Computed values

r2SCAN+D3(BJ)-ATM run on In2BiSbS6 (Pmn21) finished: energy of mixing from InSbS3 and InBiS3 in the Pnma structure = 2.625 meV/atom